Simulation summary

Formula & Case & Theory & Remark & Initial-state contribution to the Zn 1s binding energy shift from the average over Zn atoms in the defect-free film [eV] & Initial-state ΔBE(Zn 1s) vs. the same atom without the defect [eV] \\
\hline
a-GaZnO (Ga:Zn = 1:2) & Zn atom (bonded to 4 O; to 5 O without the defect; 3.87 Å from the defect) at interstitial H (charge -1; as a hydroxyl; nearest metals Zn at 2.3 Å, Zn at 2.4 Å, Zn at 2.6 Å, Zn at 2.7 Å and Ga at 3.0 Å) & DFT-r2SCAN & not checked against measurements; a learned potential made the glass; metals trap two of the electrons, and in HSE06 such forms are almost never as stable as charge +1; includes a lasting rearrangement of the glass; without the cell's charged background, about 0.2 eV higher per unit of positive charge; with the core hole its sign may differ & 0.33 & 0.29 \\
a-GaZnO (Ga:Zn = 1:1) & Zn atom (bonded to 4 O; 2.99 Å from the defect) at an O vacancy holding one H (charge -1; as H on metal; the missing O was bonded to 2 Ga and 1 Zn; nearest metals Ga at 1.8 Å, Ga at 1.8 Å, Zn at 2.4 Å, Zn at 3.0 Å and Zn at 3.3 Å) & DFT-r2SCAN & not checked against measurements; a learned potential made the glass; metals trap two of the electrons; without the cell's charged background, about 0.2 eV higher per unit of positive charge; with the core hole its sign may differ & -0.33 & -0.13 \\
a-InZnO (In:Zn = 1:5) & Zn atom (bonded to 5 O; 2.36 Å from the defect) at an O vacancy holding two H (charge +2; as one H on metal and a hydroxyl; the missing O was bonded to 2 In and 2 Zn; nearest metals Zn at 1.8 Å, In at 2.4 Å, In at 2.4 Å, Zn at 2.8 Å and Zn at 3.6 Å) & DFT-r2SCAN & not checked against measurements; a learned potential made the glass; without the cell's charged background, about 0.2 eV higher per unit of positive charge; with the core hole its sign may differ & -0.07 & 0.17 \\
a-InGaZnO (In:Ga:Zn = 5:1:3) & Zn atom (bonded to 4 O; 2.27 Å from the defect) at an O vacancy holding two H (charge +2; as one H on metal and a hydroxyl; the missing O was bonded to 2 In, 1 Ga and 1 Zn; nearest metals In at 2.2 Å, Zn at 2.2 Å, In at 2.3 Å, Ga at 2.3 Å and In at 3.4 Å) & DFT-r2SCAN & not checked against measurements; a learned potential made the glass; without the cell's charged background, about 0.2 eV higher per unit of positive charge; with the core hole its sign may differ & 0.07 & 0.26 \\